Calculated properties

## CuO2Br [R-3m], (11-20) surface, 7.9 Å film
r2SCAN results
density of states within about 0.2 eV of the Fermi level: 0.552 states/eV per atom
spin polarisation near the Fermi level: -12.96 %
largest spin moment on one atom: 0.665 μB

## MgNiSn2 [Cmmm], (100) surface, 9.2 Å film
GAM results
remark: doubtful
density of states within about 0.2 eV of the Fermi level: 0.593 states/eV per atom

## Fe4Pt2Pd3 [C2/m], (100) surface, 8.0 Å film
r2SCAN results
density of states within about 0.2 eV of the Fermi level: 0.753 states/eV per atom
spin polarisation near the Fermi level: -68.50 %
largest spin moment on one atom: 3.407 μB

## TiPo [P63/mmc]
r2SCAN+SOC results
density of states within about 0.2 eV of the Fermi level: 0.772 states/eV per atom
mean Fermi velocity: 1.955 10⁵ m/s

## ScCaB4 [P6/mmm], (11-20) surface, 9.5 Å film
PBEsol results
density of states within about 0.2 eV of the Fermi level: 0.246 states/eV per atom

## RuY3Ba [Pmma]
HISS results
density of states within about 0.2 eV of the Fermi level: 0.742 states/eV per atom

## MnCuYTe3 [Cmcm], 2D sheet, 1 layer
LDA results
density of states within about 0.2 eV of the Fermi level: 0.178 states/eV per atom
spin polarisation near the Fermi level: 24.72 %
largest spin moment on one atom: 4.458 μB

## AlLa2Si [P21/m], (100) surface, 11.7 Å film
LDA results
density of states within about 0.2 eV of the Fermi level: 1.189 states/eV per atom

## NiTa8 [I4/mmm], (100) surface, 9.5 Å film
HSEsol results
density of states within about 0.2 eV of the Fermi level: 0.719 states/eV per atom

## Sc4MgC2S [P-6m2], (11-20) surface, 8.4 Å film
PBEsol results
density of states within about 0.2 eV of the Fermi level: 0.532 states/eV per atom

## Ni3La2Ge [P-6m2], (11-20) surface, 6.1 Å film
HSE06 results
density of states within about 0.2 eV of the Fermi level: 0.678 states/eV per atom

## Ga2Al3 [R-3m], (10-11) surface, 7.5 Å film
r2SCAN results
remark: doubtful
density of states within about 0.2 eV of the Fermi level: 0.306 states/eV per atom

## CaZnIn [P-62m], (10-10) surface, 6.3 Å film
PBEsol results
remark: doubtful
density of states within about 0.2 eV of the Fermi level: 0.848 states/eV per atom

## MoTa4 [I4/m], (100) surface, 18.2 Å film
BLYP results
density of states within about 0.2 eV of the Fermi level: 1.024 states/eV per atom

## Zn2AgZr [Fm-3m]
r2SCAN results
density of states within about 0.2 eV of the Fermi level: 0.425 states/eV per atom
mean Fermi velocity: 5.438 10⁵ m/s

## AlCo2Si [Fm-3m], (110) surface, 5.9 Å film
HSE06 results
density of states within about 0.2 eV of the Fermi level: 0.309 states/eV per atom
spin polarisation near the Fermi level: 18.35 %
largest spin moment on one atom: 1.171 μB

## Cu5Pd7 [C2/m], (100) surface, 3.6 Å film
HSE12s results
remark: doubtful
density of states within about 0.2 eV of the Fermi level: 0.526 states/eV per atom

## Al2FeMn [I-4m2], (100) surface, 7.2 Å film
HSE06 results
density of states within about 0.2 eV of the Fermi level: 0.262 states/eV per atom
spin polarisation near the Fermi level: 22.40 %
largest spin moment on one atom: 4.016 μB

## V5Co [Cmmm], (010) surface, 18.3 Å film
HISS results
density of states within about 0.2 eV of the Fermi level: 0.597 states/eV per atom

## GaPtCoMn, (110)-oriented film, about 8 Å thick, with Fe for the outermost Co
HSE06 results
density of states within about 0.2 eV of the Fermi level: 0.157 states/eV per atom
spin polarisation near the Fermi level: 57.71 %
largest spin moment on one atom: 4.267 μB

## Ir2ZnAl [Fm-3m], (110) surface, 12.7 Å film
r2SCAN results
remark: doubtful
density of states within about 0.2 eV of the Fermi level: 0.463 states/eV per atom

## Pt2RuSc3 [P-3m1], (10-10) surface, 15.8 Å film
PBEsol results
density of states within about 0.2 eV of the Fermi level: 0.522 states/eV per atom

## Y3Sb2S [P-3m1], (10-10) surface, 14.4 Å film
optB88-vdW results
remark: doubtful
density of states within about 0.2 eV of the Fermi level: 0.425 states/eV per atom

## ZnPdY [P-62m]
r2SCAN+D3(BJ) results
density of states within about 0.2 eV of the Fermi level: 0.677 states/eV per atom

## Sn2Rh4YCa [P-6m2], (11-20) surface, 6.7 Å film
r2SCAN results
density of states within about 0.2 eV of the Fermi level: 0.556 states/eV per atom

## HfCoSi [Pnma], (001) surface, 7.0 Å film
PBEsol results
density of states within about 0.2 eV of the Fermi level: 0.904 states/eV per atom

## IrHfCa [P4/nmm], (100) surface, 4.5 Å film
r2SCAN results
remark: doubtful
density of states within about 0.2 eV of the Fermi level: 0.781 states/eV per atom

## VTi2Ge6 [C222], (001) surface, 6.7 Å film
WC results
density of states within about 0.2 eV of the Fermi level: 1.048 states/eV per atom

## Al2IrTi [I-4m2], (100) surface, 7.8 Å film
MS-B86bl results
density of states within about 0.2 eV of the Fermi level: 0.487 states/eV per atom

## AuAg [Imma], (001) surface, 16.2 Å film
PBEsol results
density of states within about 0.2 eV of the Fermi level: 0.293 states/eV per atom

## AuRh2Mg8 [C2/m], (001) surface, 12.4 Å film
HSE06 results
remark: doubtful
density of states within about 0.2 eV of the Fermi level: 0.286 states/eV per atom

## AgW [Cmme], (001) surface, 9.3 Å film
r2SCAN+D3(BJ)-ATM results
density of states within about 0.2 eV of the Fermi level: 0.566 states/eV per atom